DFT results

crystal	symmetry	case	theory	remark	computed bandgap energy [eV]
AlGa₂PAs₂(010) surface	#44	4.0 Å film	GGA-PBEsol	-	1.60
GaInSSe(110) surface	#31	11.8 Å film	HSEsol	doubtful: the cells may differ in a second way, such as a distortion that only some of them made, so their differences needn't come from the stated change	2.28
Sn₂RhNiLa(100) surface	#129	8.8 Å film	HSE06 hybrid DFT	-	0.00
chalcopyrite SnCdSb₂	-	-	HSE06 hybrid DFT	-	0.17
Nb2Cu	I4/mcm	(101) surface, 7.6 Å film	r²SCAN+SOC	-	0.00
Ga₃Ta₅	-	thin film exposing the (100) face, about 10 Å thick, with Ge for the outermost Ga	r2SCAN meta-GGA	-	0.00
NbTa₄(001) surface	#87	6.6 Å film	HSE06 hybrid DFT	-	0.00
Tl₃Cs₂Cl₅(010) surface	#12	9.1 Å film	HSEsol	-	4.51
Ag₂RuO₅	#107	-	rev-vdW-DF2	-	0.00
iron(II,III) sulfide (Fe₃S₄)	#12	-	HSE06 hybrid DFT	-	0.00
MgCa₂Ba	-	thin film exposing the (110) face, about 12 Å thick (on the ordered crystal's own axes)	MS0	-	0.00
Ga₃SiCP₃	#6	-	MS-B86bl	-	0.49